Computed values

Calculations on those unreacted O-H bonds that were held in place (3 per cell) around the step O-H* + Hf(NMe2)4 → O-Hf(NMe2)3* + HNMe2 on hydroxylated MgO(111) with 13.1 bridging OH groups per nm² (0.9 nm² cell) with finite-field PBEsol (remark: not checked against measurements; the product may have lower forms; each bond is taken as a local mode) yield a total IR int. of their str. modes (after step, out-of-plane E-field) of 24 km/mol.

Calculations on those unreacted Si-H bonds that were held in place (7 per cell) around the step Si-H* + SiPh(OMe)3 → Si-SiPh(OMe)2* + MeOH on (2×1)-reconstructed Si(100) surface with each dimer atom capped by a single H (1.2 nm² cell) with finite-field PBEsol (remark: not checked against measurements; each bond is taken as a local mode) yield a total IR intensity of their stretching modes before the reaction step (electric field normal to the surface) of 95 km/mol.

With finite-field PBEsol, we obtain for those unreacted O-H bonds that were held in place (3 per cell) around the step O-H* + SiMe3(NMe2) → O-SiMe3* + HNMe2 on (101)-oriented α-cristobalite SiO2 with 2.4 O–TMS and 2.4 OH surface groups per 100 Å² (1.6 nm² cell) (remark: not checked against measurements; one of several forms of this termination; the product may have lower forms; each bond is taken as a local mode) a total IR int. of their str. modes (after step, out-of-plane E-field) of 12 km/mol.

Calculations on those unreacted O-H bonds that were held in place (15 per cell) around the step O-H* + HfCl4 → O-HfCl3* + HCl on hydroxylated α-Al2O3(0001), with 15.3 bridging OH per nm² (1.4 nm² cell) with finite-field PBEsol (remark: not checked against measurements; the product may have lower forms; each bond is taken as a local mode) yield a total IR int. of their str. modes (after step, out-of-plane E-field) of 102 km/mol.